{"compound": "2H-MoSe2 (P63/mmc) with I on 2.08% of the Se sites (6.7×10²⁰ cm⁻³)", "system": "bulk layered crystal, periodic array of neutral dopants, at the undoped r2SCAN+rVV10 lattice, no spin-orbit coupling", "method": "r2SCAN on r2SCAN+rVV10 geometries", "remark": "not checked against measurements", "share of the conduction band edge on I [%]": 2.6, "spin splitting of the conduction band edge (minority minus majority) [eV]": 0.008}